Simulation summary

With r²SCAN, we obtain for a (11$\bar{2}$0)-oriented CrIr$_2$Pd surface (space group No. 166) (4.0 Å thick) a density of states within about 0.2 eV of the Fermi level of 0.976 states/eV per atom.

Calculations on orthorhombic Pd4BaB(001) surface (space group Pnma, orthorhombic) (6.0 Å thin film) with r²SCAN yield a density of states within about 0.2 eV of the Fermi level of 0.321 states/eV per atom.

With r²SCAN, we obtain for a (0001)-oriented Cu$_2$Ir surface (space group No. 164) (12.6 Å thick) a density of states within about 0.2 eV of the Fermi level of 0.685 states/eV per atom.

Calculations on the (10-10) surface of Mg3Y3IrPt2 (space group P-62m) (18.9 Å film) with GGA-PBEsol yield a density of states within about 0.2 eV of the Fermi level of 0.692 states/eV per atom.

With GGA-PBEsol, we obtain for a (001) film of NiCu (about 8 Å thick ({10-11} on the underlying hexagonal axes), with Pt for the outermost Cu) a density of states within about 0.2 eV of the Fermi level of 1.420 states/eV per atom, a spin polarisation near the Fermi level of -34.19 % and a largest spin moment on one atom of 0.363 μB.

With rVV10, we obtain for a two-dimensional structure of Hf$_2$Se$_7$Te$_3$Zr$_3$ (space group No. 8) (1 layer thick) a density of states within about 0.2 eV of the Fermi level of 0.213 states/eV per atom.

With HSE, we obtain for RuRh2Pd (space group R-3m) a density of states within about 0.2 eV of the Fermi level of 0.742 states/eV per atom and a mean Fermi velocity of 6.727 10⁵ m/s.

Calculations on a two-dimensional structure of S$_4$SnW (space group No. 59) (1 layer thick) with DFT-LDA yield a density of states within about 0.2 eV of the Fermi level of 0.290 states/eV per atom.